According to DFT (r2SCAN), NbTi$_3$Si$_4$ (Pm, monoclinic) has an average Nb-site bond length (7 nearest neighbors) of 2.645 Å.